Calculated properties

When MoF₆* → MoF₅* + F* on Mo(110) precovered with 23.2 B/nm² (surface cell area 1.12 nm²) is calculated with harmonic transition-state theory on r2SCAN+rVV10//rev-vdW-DF2 (remark: the same calculation in rev-vdW-DF2 missed its lab check on clean surfaces' barriers; a ligand has nearly left the adsorbed molecule; only an estimate, as no saddle converged; may be too fast, as any rise to the separated fragments isn't counted), the lg(k_rev/s⁻¹) at 300 °C, site-normalised, unit coverages is -1.0.
When a defect pair of a vacancy on the Sr sublattice and a H interstitial in antiferrodistortive strontium titanium trioxide (charge 0, spin 1/2, about C1 symmetry, nucleus: Ti with 6 O at 1.84 to 2.10 Å, 2.06 Å from the atom with the most spin) is calculated with DD-PBE0 on HSE06 geometries (remark: this charge is never the stable one; some of the distortion may be the host's own), the isotropic part of the ⁴⁷Ti hyperfine tensor is 3.16 MHz, the ⁴⁷Ti anisotropic hyperfine coupling b (A∥ = a + 2b) is -0.20 MHz, the ⁴⁷Ti quadrupolar coupling constant is -12.1 MHz and the site spin magnetisation (Voronoi-cell integration) is -0.028 electrons.
When dissociative electron capture by gaseous S₂F₂ to give SSF⁻ and atomic fluorine (parent molecule: disulfur difluoride) is calculated with PBE0-D3(BJ)//ωB97X-D3(BJ) (remark: not checked against measurements), the Eth (thermochemical, 0 K) is 1.23 eV.
When Si nitride Si-N scission by HF (Si(NH₂)₂(OH)-NHSiH₃ cluster, aqueous phase) (explicit solvation by 3 further H2O, 1 mol dm⁻³ etchant, by an associative mechanism) is calculated with DLPNO-CCSD(T)/CBS//B3LYP-D4 plus ωB97M-V/SMD solvation (remark: this method missed its lab check; the change with temperature is unreliable; probably overstates the barrier, as another protonated group would leave first; ωB97M-V's Si-N barriers are far below those from measured etch rates), the log10 of the per-bond transition state theory rate in s⁻¹ at 80 °C in 1 M etchant is 4.2.
We ran DD-PBE0 on F on O's site in amorphous In-Ga-Zn oxide (In:Ga:Zn = 4:1:1) (at an O site originally bonded to In at 2.11 Å, In at 2.11 Å, In at 2.11 Å) (remark: a learned potential made the glass; not checked against measurements; one site in one model; may include the glass's own relaxation) and found that its charge-state transition level (+/-) under the CBM is -0.65 eV.
We ran transition-state theory on optB88-vdW//r2SCAN+rVV10 on the reaction O-H* + Hf(NO3)4 → O-Hf(NO3)3* + HNO3 on amorphous Al2O3 with 7.2 OH per nm² (1.11 nm² cell, gas at 10 Pa) (remark: not checked against measurements; one patch of a glass that a learned potential made; other bonds change too; the slab has a lower form) and found that its Arrhenius activation energy for desorption of the gaseous product at 250 °C is 0.57 eV and its 250 °C desorption rate constant of the gaseous product, as log10(k/s⁻¹) is 11.1.
We ran r2SCAN on HSE06 geometries on O on C's site next to a vacancy of C in C (Fd-3m) (charge -2, spin 1, about Cs symmetry, nucleus: C with 3 C at 1.49 to 1.50 Å, with the most spin) and found that its site spin magnetisation (Voronoi-cell integration) is 0.546 electrons.
When a Zn atom (neighbours O at 1.85, 1.85 and 2.06 Å; nearest metal Zn at 3.15 Å; 3.97 Å from the defect) at interstitial H (charge +1; as a hydroxyl; nearest metals Zn at 2.7 Å, Zn at 2.7 Å, Zn at 2.7 Å, Zn at 3.5 Å and In at 3.8 Å) in amorphous InGaZnO4 of low density (5.24 g/cm³) is calculated with LAK on r2SCAN geometries (remark: such values missed their lab check; a learned potential made the glass), the QCC C_Q for Zn-67 is 49.1 MHz and the quadrupolar asymmetry is 0.76.
We ran r2SCAN+rVV10 on the reaction Hf* + 4 Cl* + 2 CH3CN(g) → Hf vacancy + HfCl4(CH3CN)2(g) at a top Hf atom (originally bonded to 4 O and 3 Cl) on chlorinated (-111)-oriented slab of monoclinic HfO₂ with 9.2 × 10¹⁴ chlorine atoms per cm² (1.31 nm² surface cell) (remark: not checked against measurements; includes the strain of a crowded layer; may include a rearrangement of the surface) and found that its total reaction energy per atom removed is 0.10 eV.
We ran HSE06 (partly with r2SCAN force constants) + T-matrix and Boltzmann transport on Si on the Zn site in ZnO (zinc monoxide) (1E20 defects/cc, defect charge +2, free-carrier scattering off) (remark: the same calculation in r2SCAN missed its lab check on dopants that give free carriers; the defect's scattering is probably a little low; the longest shear waves are probably too slow) and found that its mode-averaged phonon-defect scattering rate at ν = 0.5 THz is 0.017 ns⁻¹ and its mode-averaged phonon-defect scattering rate at ν = 1 THz is 0.28 ns⁻¹.
When the gas-phase oxidative addition NbCp(CO)3 + HCl → NbHCpCl(CO)3 is calculated with ωB97X-D3(BJ), the net atomic charge of Nb in the product from Hirshfeld population analysis is 0.38 e.
When the gas-phase reaction CH3N(CH3)CH2C(CH3)O → CH3N(CH2)CH3 + CH3CO is calculated with rev-vdW-DF2//PBE0-D3(BJ) (remark: not checked against measurements), the reaction enthalpy at 298 K is 287.1 kJ mol⁻¹.
We ran r2SCAN on an O atom (neighbours Zn at 1.98 Å (which has 4 O), Zn at 2.06 Å (5 O), Zn at 2.08 Å (4 O), In at 2.36 Å (4 O); 2.64 Å from the defect) at an O vacancy (charge +1; the missing O was bonded to 1 In and 3 Zn; nearest metals In at 1.9 Å, Zn at 2.0 Å, Zn at 2.1 Å, Zn at 2.3 Å and Zn at 3.4 Å) in amorphous In-Zn-O with In:Zn = 1:3 (remark: not checked against measurements; a learned potential made the glass; it may ionize in a larger cell; this form is never the stable one in HSE06) and found that its ¹⁷O Fermi contact term is -58.9 MHz, its principal ¹⁷O HFCC (smallest in magnitude) is -47.0 MHz, its intermediate-magnitude ¹⁷O A-tensor principal component is -47.3 MHz and its largest-magnitude principal value of the ¹⁷O hyperfine tensor is -82.5 MHz.
When the SiH₃-SnH₃ + HO₂⁻ reaction in aqueous solution (Si–Sn bond oxidation, SiGeSn cluster model) (reactants plus 3 explicit H2O, etchant conc. 1 M, multistep oxidative route) is calculated with ωB97M-V/SMD//B3LYP-D4 (remark: this method missed its lab check), the Eel(reactant complex) − Eel(separated reactants) is -20.8 kJ mol⁻¹, the electronic energy of the first transition state (Si-O bond formation) relative to the separated reactants is -24.2 kJ mol⁻¹, the electronic energy of the intermediate (IM, adduct) relative to the separated-reactant asymptote is -35.7 kJ mol⁻¹, the electronic energy of the second transition state relative to the separated reactants (Sn-O forms, Si-Sn breaks, O-O breaks and H transfer) is -6.9 kJ/mol and the E_elec(PC) rel. to isolated reactants is -463.2 kJ mol⁻¹.
We ran PBEsol on rutile TiO2 with 1 Gd for Ti and 1 interstitial H in 8 formula units (lowest arrangement found, stress-free, space group P1) (remark: not checked against measurements) and found that its lowest Γ-point optical phonon frequency (25-atom cell, no LO-TO splitting) is 45 cm⁻¹ and its highest zone-centre optical phonon frequency in the 25-atom cell without LO-TO splitting is 3310 cm⁻¹.
When Si dangling bond with two Si and one O back bonds near the Si(001)/HfSiO₄ interface (depth 0.7 Å in the Si, upper (001) face against HfSiO₄, interface 1) is calculated with TASK (remark: one site in one model; shallow levels aren't counted), the equilibrium trap charge state with EF at Ev of Si is 1 e and the equilibrium defect charge for the Fermi level at EC of Si is -1 e.
When the second transition state in the aqueous cleavage of the Zn-O bond of Zn(OH)(H2O)2-OGa(OH)2(H2O) (a cluster model of an oxide of In, Ga, Zn or Sn, such as IGZO or ITO) by oxalic acid (3 further explicit waters, etchant at 1 mol/L, a path on which the metal first binds the new group; at this point: Zn-O forms) is calculated with ωB97M-V/SMD//B3LYP-D4, the Zn-O WBO (bond to leaving group) is 0.15, the IAO charge on the central Zn atom is 1.57 e and the net atomic charge of the leaving O from IAO population analysis is -0.95 e.
We ran HSE06 on r2SCAN+rVV10 geometries on layered hexagonal ZnO doped with 16.7 cat% Mg, held flat (in-plane lattice fixed to that of wurtzite (0001) at -1% biaxial strain, one Zn₄₀Mg₈O₄₈ special quasirandom structure) (remark: not checked against measurements) and found that its energy relative to the wurtzite film is 332.7 meV per formula unit.
When a Ga atom (bonded to 5 O; to 4 O without the defect; 3.27 Å from the defect) at an O vacancy holding one H (charge -1; as H on metal; the missing O was bonded to 2 In and 1 Zn; nearest metals Ga at 1.1 Å, Zn at 1.8 Å, Zn at 2.0 Å, In at 3.3 Å and Zn at 3.4 Å) in amorphous multicomponent oxide with In, Ga and Zn cations in a mole ratio of 3:1:1 is calculated with HSE06 on r2SCAN geometries (remark: such values missed their lab check; a learned potential made the glass; it may ionize in a larger cell; metals trap two of the electrons, and in HSE06 such forms are almost never as stable as charge +1), the quadrupole interaction constant C_Q of the ⁷¹Ga nucleus is 25.5 MHz.
When an O atom (bonded to 3 In at 2.14 to 2.21 Å) in amorphous multicomponent oxide with In, Ga and Zn cations in a mole ratio of 5:1:6 (quenched structure 2, no defects) is calculated with r2SCAN (remark: such values missed their lab check; a learned potential made the glass), the C_Q (e²qQ/h) of ¹⁷O is -1.18 MHz and the quadrupolar asymmetry is 0.70.
We ran RPBE//rev-vdW-DF2 on Si-terminated C54-TiSi₂(111) with an adlayer of I atoms (surface cell area 1.36 nm²) (remark: not checked against measurements; the surface itself rearranges; at best metastable in rev-vdW-DF2) and found that its average formation energy per adsorbate at a coverage of 8.8 nm⁻², relative to gas-phase I2 is -0.32 eV.
We ran ωB97M-V without VV10//ωB97X-D3(BJ) on gaseous Ni(allyl) (name: (allyl)nickel) and found that its dipole moment is 2.25 D.
We ran ωB97M-V//ωB97X-D3(BJ) on the vapor-phase elimination of atomic F from TiF₂Cl₂ to give TiFCl₂ (remark: not checked against measurements) and found that its 0 K bond dissociation energy is 5.33 eV.
When the gas-phase dissociative electron attachment e⁻ + Zr(SiH3)(OMe)3 → Zr(SiH3)(OMe)2 + OCH3⁻ is calculated with PBE0-D3(BJ)//ωB97X-D3(BJ) (remark: not checked against measurements), the Eth (thermochemical, 0 K) is 3.58 eV.
We ran transition-state theory on rev-vdW-DF2//r2SCAN+rVV10 on the reaction AlCl3 → AlCl2* + Cl* (dissociative adsorption) on Ir(111) clean surface (1.02 nm² surface cell) (remark: r2SCAN+rVV10 missed its lab check on barriers) and found that its log10 k (s⁻¹) for barrier crossing from the adsorbed state, 100 °C is 8.3, its log10 k (s⁻¹) for barrier crossing from the adsorbed state, 200 °C is 9.2, its log10 k (s⁻¹) for barrier crossing from the adsorbed state, 300 °C is 9.9 and its log10 k (s⁻¹) for barrier crossing from the adsorbed state, 400 °C is 10.3.
We ran RPBE on the C54 TiSi2(001) / 4 atomic planes of bcc Ta(110) / C54 TiSi2(001) junction (listed from the bottom up, matched at 4:10:4 surface cells, strained by up to 1.2%, each crystal's close-packed rows turned from the last one's by 4° then 4°, with a the shortest axis and c the longest) (remark: the same calculation in r2SCAN missed its lab check; an idealized interface) and found that its interfacial work of adhesion between Ta and the overlying TiSi₂ is 3.67 J m-2.
We ran optB88-vdW//rev-vdW-DF2 on the CHCHC* fragmentation step giving CHC* + CH* on an Ru(10-11) slab (remark: not checked against measurements) and found that its ΔEr (each adsorbed species calculated separately) is -0.62 eV.
We ran PBEsol on a N interstitial in argutite (germanium(IV) oxide) (lowest-energy structure on the migration pathway) (remark: not checked against measurements) and found that its lowest principal value of the elastic dipole tensor for q = -1, EF = E_VBM (positive = expansive) is 9.3 eV, its elastic dipole tensor, middle principal component, q = -1, EF at VBM, positive if the defect expands the lattice is 14.9 eV and its maximum eigenvalue of the elastic dipole tensor Pij for q = -1 and EF = E_VBM (positive = expansive) is 33.3 eV.
When Cu on Mo's site in free-standing monolayer 2H-MoTe2 is calculated with HSE06 (remark: a lower bound, as the guest's own compounds aren't counted; not checked against measurements), the E_form of the neutral defect, Mo-rich, Cu reference: fcc bulk is 3.49 eV and the E_form of the neutral defect, Te-rich, Cu reference: fcc bulk is 2.49 eV.
We ran transition-state theory on r2SCAN+rVV10 on tetrakis(tert-butoxo)hafnium adsorbed on a full inhibitor layer of butanethiol (bound by BuSH → C4H9* + S* + ½ H2; 2.7 per nm²), less one molecule per cell, on clean W(110) surface (1.48 nm² surface unit cell, gas-phase pressure of 10 Pa) (remark: not checked against measurements; with estimated vibrations) and found that its log10 of the equilibrium fractional coverage by the intact molecule at 250 °C, ignoring reactions is -5.9.
When the splitting of adsorbed Al(N(CH₃)₂)3F into surface-bound Al(N(CH₃)₂)3 and one fluorine adatom on the aluminum-terminated (110) face of Al₃Ta is calculated with harmonic transition-state theory on r2SCAN+rVV10//rev-vdW-DF2 (remark: the same calculation in rev-vdW-DF2 missed its lab check on barriers), the log₁₀ of the forward rate constant kf (s⁻¹) at 200 °C is 8.3, the log₁₀ of the forward rate constant kf (s⁻¹) at 300 °C is 9.3, the log₁₀ of the forward rate constant kf (s⁻¹) at 400 °C is 10.1 and the lg(k_rev/s⁻¹) at 300 °C, site-normalised, unit coverages is 7.0.
We ran ωB97M-V//ωB97X-D3(BJ) on the electron-induced loss of a singly charged chlorine cation from gas-phase PHCl₂ leaving neutral PHCl and 2 free electrons (remark: not checked against measurements) and found that its Eth (thermochemical, 0 K) is 16.37 eV.